{"compound": "Li4OsO5", "space_group": "I4/m", "method": "DFT-r2SCAN", "formation energy per atom [eV atom⁻¹]": -1.82}
{"compound": "Sr4Ti5Si4O22", "space_group": "C2/m", "method": "r2SCANh", "formation energy per atom [eV atom⁻¹]": -3.35}
{"compound": "BaLaNb2O6", "space_group": "Cmmm", "method": "DFT-r2SCAN", "formation energy per atom [eV atom⁻¹]": -3.06}
{"compound": "YCuW2O8", "space_group": "P2/c", "method": "r2SCAN0", "formation energy per atom [eV atom⁻¹]": -2.44}
{"compound": "Ruddlesden–Popper Sr3Sn2O7", "space_group": "Cmc2_1", "method": "DFT-HSE06", "formation energy per atom [eV atom⁻¹]": -2.37}
{"compound": "Y2CSe", "space_group": "R-3m", "method": "rev-vdW-DF2", "formation energy per atom [eV atom⁻¹]": -1.28}
{"compound": "Pr4AsS3", "space_group": "R-3m", "system": "non-spin-polarized", "method": "DFT-r2SCAN", "formation energy per atom [eV atom⁻¹]": -2.19}
{"compound": "PdTiF6", "space_group": "R-3", "method": "DFT-r2SCAN", "formation energy per atom [eV atom⁻¹]": -2.83}